According to r2SCAN+rVV10, the etch step (*O)SiF3 + CH3F(g) → *OCH3 + SiF4(g) (CH3F breaking the last Si-O back bond; once the site has reacted with 2 HF) on a-SiO₂ (4.1 F/nm²) (at the Si that starts bonded to F at 1.56, F at 1.57, F at 1.57 and O at 1.60 Å, whose 1.60 Å bond breaks, 1.45 nm² cell) (remark: one edge is a state of the slab's back; one patch of a glass that a learned potential made; one site of one small amorphous model; the surface is metastable, as it has a lower form) has a lowest unoccupied energy level of the slab relative to vacuum after the reaction step and removal of any gaseous product of -2.07 eV.